[PBEsol] In2CuSbS2 [I-4m2]: calculated bandgap energy = 0.00 eV